Computed values

crystal & space group & system & theory & remark & formation energy E_f [eV] \\
\hline
ordered Sn₀.₀₆₂₅Si₀.₄₃₇₅Ge₀.₅ & P4̄2m & neutral Ge_Si (site 4 of 4), 32-atom simulation cell, with respect to the elemental phases & PET-OMat-S (machine-learned potential) & - & -0.01 \\
Ir5In2Sn5 & I4mm & neutral Sn vacancy (site 1 of 2), 36-atom cell, from the pure elements & r²SCAN+SOC & - & 3.06 \\
Mg₃Zn₃S₄Se₂ & Cm & neutral Mg_Se (next to 1 Mg and 3 Zn), 36-atom simulation cell, with respect to the elemental phases & r²SCAN+rVV10 & - & 4.63 \\
WTiMo₂S₈ & P3m1 & neutral V_S (site 2 of 8), 36-atom simulation cell, with respect to the elemental phases & HSE06+D3(BJ) & doubtful: it includes the strain energy of another functional's geometry & 3.94 \\
Ni₄ZnO₈ & R3̄m & neutral Liᵢ, 26-atom simulation cell, with respect to the elemental phases & DFT (r2SCAN) & not the ground state; doubtful & -3.29 \\
SrLaPt₂P₂ & P6₃/mmc & neutral P_Pt, 36-atom simulation cell, with respect to the elemental phases & MS0 & doubtful: it includes the strain energy of another functional's geometry & 1.48 \\
Y₄SnPTe₂ & P2/m & neutral V_Te (site 1 of 2), 32-atom simulation cell, with respect to the elemental phases & DFT (PBEsol) & - & 3.87 \\
LaYPd₂ & P4/mmm & neutral V_La, 32-atom simulation cell, with respect to the elemental phases & DFT (r2SCAN) & doubtful & 1.07 \\
ordered Sn₀.₇₅Ge₀.₂₅S₀.₇₅Se₁.₂₅ & P3m1 & neutral V_Se (site 3 of 5), 48-atom simulation cell, with respect to the elemental phases & rVV10 & - & 0.92 \\
CdZn6Se7 & R3m & neutral Cd-on-Zn antisite (site 3 of 6), 42-atom cell, from the pure elements & DFT (r2SCAN) & - & 0.24 \\
TiTaW₁₄ & Cmmm & neutral Heᵢ, 32-atom simulation cell, with respect to the elemental phases & DFT (PBEsol) & doubtful: the cell isn't fully relaxed & 4.78 \\
ordered Ge₀.₁₂₅Si₀.₈₇₅ & C2/m & neutral Siᵢ, Ge-rich limit, 48-atom supercell & PET-MAD-S 1.6 (machine-learned potential) & - & 4.00 \\